Calculated properties

When Y_Al-Vac_O in α-alumina (total magnetic moment 1 μB for q = +1 and 0 μB for q = 0) is calculated with DD-r²SCAN, the ΔQ (+1/0) is 1.60 amu^½ Å and the maximum ionic displacement between the +1 and 0 charge states is 0.18 angstrom.

When Al_Si-Vac_Si in 4H-silicon carbide (hexagonal and quasi-cubic Si sites, net spin 1 μB at charge 0 and 2 μB at charge -1, metastable configuration at charge 0) is calculated with DD-r²SCAN (remark: the same atoms are lower as another defect; may be a broken-symmetry spin state; the spin is unsure; the pair isn't bound at some charges), the ΔQ (0/-1) is 0.91 amu^½ Å and the maximum ionic displacement between the 0 and -1 charge states is 0.19 angstrom.

We ran HISS on In_Ga-N_i in gallium nitride (GaN) (spin state with total moment 2 μB for defect charge +1 and 1 μB for defect charge 0, metastable form of the defect at charge 0) (remark: the pair isn't bound at some charges) and found that its ΔQ (+1/0) is 3.06 amu^½ Å and its maximum ionic displacement between the +1 and 0 charge states is 0.40 angstrom.